Computed values

Compound & Symmetry & Functional & Result \\
\hline
AlGaLi$_2$Ni$_2$Ti$_2$ & P$\bar{4}$m2, #115 & r2SCAN meta-GGA & average Bader volume per Li atom 2.9 Å^3; average Bader volume per Ti atom 11.3 Å^3; average Bader volume per Ni atom 21.6 Å^3; average Bader volume per Ga atom 18.4 Å^3; average Bader volume per Al atom 11.3 Å^3 \\
Li5Pt2Si & P-4m2 & r2SCAN meta-GGA & average Bader volume per Li atom 3.4 Å^3; average Bader volume per Pt atom 37.1 Å^3; average Bader volume per Si atom 15.4 Å^3 \\
Sr3Ru4Sn4 & I-43m & r2SCAN meta-GGA & average Bader volume per Sr atom 20.3 Å^3; average Bader volume per Ru atom 21.6 Å^3; average Bader volume per Sn atom 30.0 Å^3 \\
rubidium zinc indium chloride RbZnInCl$_6$ & P$\bar{3}$1c, #163 & r2SCAN+rVV10 & average Bader volume per Rb atom 28.5 Å^3; average Bader volume per Zn atom 10.3 Å^3; average Bader volume per In atom 13.5 Å^3; average Bader volume per Cl atom 31.3 Å^3 \\
radium magnesium sulfide RaMgS$_2$ & Pmmn, #59 & r2SCAN+rVV10 & average Bader volume per Ra atom 31.1 Å^3; average Bader volume per Mg atom 5.9 Å^3; average Bader volume per S atom 34.3 Å^3 \\
intermetallic CrFe$_2$Pd$_6$ & Fmmm, #69 & r2SCAN meta-GGA & average Bader volume per Cr atom 10.3 Å^3; average Bader volume per Fe atom 10.6 Å^3; average Bader volume per Pd atom 16.3 Å^3 \\
C$_9$H$_{14}$Cl$_4$ & P$\bar{1}$, #2 & r2SCAN+rVV10 & average Bader volume per C atom 7.6 Å^3; average Bader volume per H atom 6.1 Å^3; average Bader volume per Cl atom 28.7 Å^3 \\
sodium thallium yttrium oxide Na$_4$TlY$_3$O$_8$ & R$\bar{3}$m, #166 & r2SCAN meta-GGA & average Bader volume per Na atom 8.4 Å^3; average Bader volume per Tl atom 16.5 Å^3; average Bader volume per Y atom 12.4 Å^3; average Bader volume per O atom 16.5 Å^3 \\
Chevrel-phase Mo$_3$S$_4$ & - & r2SCAN meta-GGA & average Bader volume per Mo atom 13.2 Å^3; average Bader volume per S atom 23.8 Å^3 \\
intermetallic SrMg$_2$In$_6$ & Immm, #71 & r2SCAN meta-GGA & average Bader volume per Sr atom 22.4 Å^3; average Bader volume per Mg atom 8.3 Å^3; average Bader volume per In atom 34.8 Å^3 \\
molybdenum nickel boride MoNiB & P2$_1$/m, #11 & r2SCAN meta-GGA & average Bader volume per Mo atom 12.3 Å^3; average Bader volume per Ni atom 9.8 Å^3; average Bader volume per B atom 8.6 Å^3 \\
copper aluminum silicide CuAlSi & F$\bar{4}$3m, #216 & r2SCAN meta-GGA & average Bader volume per Cu atom 18.5 Å^3; average Bader volume per Al atom 6.8 Å^3; average Bader volume per Si atom 19.1 Å^3 \\
C$_6$H$_2$Ag$_2$N$_2$O$_4$ & P4$_3$, #78 & r2SCAN+rVV10 & average Bader volume per Ag atom 18.7 Å^3; average Bader volume per C atom 6.7 Å^3; average Bader volume per O atom 14.0 Å^3; average Bader volume per N atom 11.9 Å^3; average Bader volume per H atom 4.7 Å^3 \\
intermetallic YZn$_5$ & P6/mmm, #191 & r2SCAN meta-GGA & average Bader volume per Y atom 16.6 Å^3; average Bader volume per Zn atom 16.5 Å^3 \\
intermetallic La$_4$YBi$_5$ & I4/m, #87 & r2SCAN+rVV10 & average Bader volume per La atom 24.9 Å^3; average Bader volume per Y atom 18.6 Å^3; average Bader volume per Bi atom 47.0 Å^3 \\
intermetallic CrNi$_9$In$_2$ & P4/mmm, #123 & r2SCAN meta-GGA & average Bader volume per Cr atom 9.8 Å^3; average Bader volume per Ni atom 11.8 Å^3; average Bader volume per In atom 14.0 Å^3 \\
intermetallic Sr$_2$Pt$_7$In$_{12}$ & P$\bar{6}$, #174 & r2SCAN meta-GGA & average Bader volume per Sr atom 19.6 Å^3; average Bader volume per Pt atom 26.4 Å^3; average Bader volume per In atom 19.3 Å^3 \\
sodium niobium fluoride Na$_3$NbF$_7$ & Cm, #8 & r2SCAN meta-GGA & average Bader volume per Na atom 8.4 Å^3; average Bader volume per Nb atom 10.3 Å^3; average Bader volume per F atom 15.5 Å^3 \\
Mg2Rh2As & P4/mbm & r2SCAN meta-GGA & average Bader volume per Mg atom 6.1 Å^3; average Bader volume per Rh atom 24.8 Å^3; average Bader volume per As atom 21.0 Å^3 \\
Ni2AuZn3 & P4/mmm & r2SCAN meta-GGA & average Bader volume per Ni atom 12.3 Å^3; average Bader volume per Au atom 18.7 Å^3; average Bader volume per Zn atom 11.5 Å^3 \\
intermetallic TiRh$_2$Cd & P4/mmm, #123 & r2SCAN meta-GGA & average Bader volume per Ti atom 9.0 Å^3; average Bader volume per Rh atom 18.5 Å^3; average Bader volume per Cd atom 15.8 Å^3 \\
PrIrIn5 & P4/mmm & r2SCAN meta-GGA & average Bader volume per Pr atom 21.7 Å^3; average Bader volume per Ir atom 24.9 Å^3; average Bader volume per In atom 23.9 Å^3 \\
intermetallic YSc$_6$Mg & P$\bar{6}$m2, #187 & r2SCAN meta-GGA & average Bader volume per Y atom 30.2 Å^3; average Bader volume per Sc atom 24.8 Å^3; average Bader volume per Mg atom 18.5 Å^3 \\
lanthanum gold antimonide La$_2$AuSb$_4$ & P$\bar{4}$m2, #115 & r2SCAN+rVV10 & average Bader volume per La atom 22.8 Å^3; average Bader volume per Au atom 25.1 Å^3; average Bader volume per Sb atom 32.8 Å^3 \\